First-principles data

tungsten-silicon-phosphorus glass (55 at.% W, 21 at.% Si and 24 at.% P) by r2SCAN (remark: a learned potential made the glass; not converged) => S(300 K) 4.1 μV/K